First-principles data

When a surface O atom (bonded to 2 Si; 2.8 Å below the adsorbate-free surface's top heavy atom) beside reacted Cl2 (split into CH3Cl (with CH3 from the slab, with no bond to the surface) and Cl (on Si)) on amorphous SiO2 with 4.1 Si-CH3 per nm² (coverage 0.69 per nm²) is calculated with r2SCAN ΔSCF on r2SCAN+rVV10 geometries (remark: its lab check passed, but had no case like this; one small patch, and a learned potential made the glass; other products may be lower), the core-level O 1s binding energy (from the vacuum level of the adsorbate-free surface, calibrated to one measured line) is 537.37 eV, the core-level O 1s binding-energy shift (relative to the substrate's own line) is 0.04 eV, the initial-state part of the O 1s shift (relative to the substrate's own line) is -0.10 eV and the final-state (screening) part of the O 1s shift (relative to the substrate's own line) is 0.14 eV.